Calculated properties

At the PBE level, tetragonal VCrP (#129) shows a bulk modulus B of 210 GPa.
According to r2SCAN, hexagonal CaBeB (#194) has a bulk modulus B of 78 GPa.
At the r2SCAN level, orthorhombic TiV2B2 (#65) shows a bulk modulus B of 239 GPa.
At the r²SCAN+rVV10 level, trigonal Ca2O(OH)2 (#164) shows a bulk modulus B of 49 GPa.
According to r2SCAN, rhombohedral KTa(BO3)2 (#166) has a bulk modulus B of 74 GPa.
According to r²SCAN+rVV10, orthorhombic Na2AgAs (#63) has a bulk modulus B of 34 GPa.
According to r2SCAN, trigonal Zr2CH (#156) has a bulk modulus B of 155 GPa.
According to r2SCAN, tetragonal Pd2Pt4Cu3Zn3 (#123) (spin polarization neglected) has a bulk modulus B of 185 GPa.
At the r2SCAN level, orthorhombic LuNiSi2 (#71) shows a bulk modulus B of 132 GPa.
At the PBE level, α-Li3BN2 shows a bulk modulus B of 71 GPa.
At the r2SCAN level, tetragonal BaPbTi2O6 (#107) shows a bulk modulus B of 88 GPa.
At the r²SCAN+rVV10 level, orthorhombic Cs3Al4Rh2F21 (#20) shows a bulk modulus B of 50 GPa.
According to r2SCAN, Re6BC3 (P-6m2) has a bulk modulus B of 416 GPa.
At the PBE level, rhombohedral TiS (#166) shows a bulk modulus B of 130 GPa.
At the r²SCAN+rVV10 level, tetragonal Cs2HgSnTe4 (#121) shows a bulk modulus B of 19 GPa.
According to r2SCAN, TlCu4Se3 (P4/mmm) has a bulk modulus B of 51 GPa.